{"formula": "CH3CC* dissociation to CH2CC* + H* at the (321) surface of molybdenum", "xc": "rev-vdW-DF2", "r(C···H) of the scissile bond in the transition structure [angstrom]": 1.54, "transition-state imaginary-mode wavenumber with immobile slab atoms, sign dropped [cm⁻¹]": 1019, "net adsorbate charge at the transition state from Bader analysis [e]": -1.54, "ZPE correction to the forward barrier [eV]": -0.14}
{"formula": "CH3OH(ads) → CH2OH(ads) + H(ads) on Ru(0001) at a PhEt precoverage of 1.3 nm⁻²", "case": "1.59 nm² cell, PhEt: ethylbenzene", "xc": "rev-vdW-DF2", "r(C···H) of the scissile bond in the transition structure [angstrom]": 1.47, "transition-state imaginary-mode wavenumber with immobile slab atoms, sign dropped [cm⁻¹]": 955, "net adsorbate charge at the transition state from Bader analysis [e]": -0.18, "ZPE correction to the forward barrier [eV]": -0.17}